DFT-LDA predicts that Cl6 Ni1 Rb2 Zn1 in P-3m1 has a largest single-site spin moment (m_max) of 1.417 μ_B.
hybrid DFT (HSE06) gives Mo1 Se4 V1 in P-6m2 (-2.25% biaxial strain in the (0001) plane) a largest single-site spin moment (m_max) of 1.230 μ_B.
PBE+U predicts that Cr1 F6 Hg1 Na1 in P42nm has a largest single-site spin moment (m_max) of 2.920 μ_B.
DFT (PBE) predicts that As4 Mn4 Nb1 Ni4 in I4/m has a largest single-site spin moment (m_max) of 3.220 μ_B.
PBEsol+U predicts that Co1 F4 Fe1 in Cmmm has a largest single-site spin moment (m_max) of 3.785 μ_B.
PBE+U predicts that Gd2 Mg1 O6 Pt1 in P21/c has a largest single-site spin moment (m_max) of 6.840 μ_B.
DFT (PBE) gives Fe4 In9 La11 in Cmmm a largest single-site spin moment (m_max) of 1.940 μ_B.
DFT (r2SCAN) gives MgCo2Mn2O8 in Imm2 a largest single-site spin moment (m_max) of 2.970 μ_B.